Calculated properties

[r2SCAN] AlRu₃Ti₂ (P4/mmm, no. 123): average volume per atom = 14 Å^3/atom
[MS0] ZrHgCu₂Se₂Te₂ (Fmm2, no. 42), +2% (100) biaxial strain: average volume per atom = 27 Å^3/atom
[HISS] HfLa₂SrO₆ (R3, no. 146): lowest optical phonon frequency at Γ (imaginary shown as negative) = 112.1 1/cm
[HSE06] Y₄Sr₃O₉ (R3, no. 146): calculated density = 4.935 g/cm3, mean nearest-neighbour distance = 2.265 Å, lattice constant a = 5.937 Å, lattice constant c = 25.21 Å, average distance from the Y site to its 6 nearest neighbors = 2.284 Å
[HSE06] NiWTi₂ (Fm3̄m, no. 225), uniaxial strain ε = +1% along [001]: lowest optical phonon frequency at Γ (imaginary shown as negative) = 192.4 1/cm
[HSEsol] tetragonal IrV: lowest optical phonon frequency at Γ (imaginary shown as negative) = 185.9 1/cm
[PBEsol] WO3 (Pbcn), +1% uniaxial strain along [100], other dimensions held (remark: without LO-TO splitting): ω_max(Γ) = 1062 1/cm
[r2SCAN] B₄PBiSb₂ (R3m, no. 160) (remark: without LO-TO splitting): ω_max(Γ) = 736 1/cm